Within PET-OMAD-S (machine-learned potential), Mo2CoB2 [Immm] (+1% biaxial strain in the (001) plane) is found to have a mean atomic volume of 10.1 Å^3/atom.